Calculated properties

r2SCAN+rVV10 gives CuTiO$_{2}$(TeO$_{3}$) [P$\bar{1}$] a magnetization M of 0.0 Bohr magnetons per atom.
r2SCAN+rVV10 gives MoMnRh$_{6}$ [P$\bar{6}$m2] a magnetization M of 0.0 Bohr magnetons per atom.
r2SCAN+rVV10 gives MoNi2ZnP3 [P4/nmm] (remark: the magnetic order is undecided) a magnetization M of 0.0 Bohr magnetons per atom.
r2SCAN+rVV10 gives RbAuIn$_{2}$ [Cmcm] a magnetization M of 0.0 Bohr magnetons per atom.